r2SCAN + spin-orbit coupling run on monoclinic C₄H₅F₂NO₂ (space group P2₁/c) finished: band gap E_g including spin-orbit coupling (r2SCAN) = 6.10 eV
r2SCAN + spin-orbit coupling run on YAgW2O8 (space group P1) finished: band gap E_g including spin-orbit coupling (r2SCAN) = 2.31 eV